Calculated properties

According to r2SCAN, Ra2PbFeO6 (I4mm) has a volume per atom of 14.8 Å^3/atom.

At the r2SCAN+U level, BaFe4O7 (Pm) shows a mass density of 4.66 g cm⁻³ and a decomposition energy ΔEd (compound minus competing phases) of 128 meV atom⁻¹.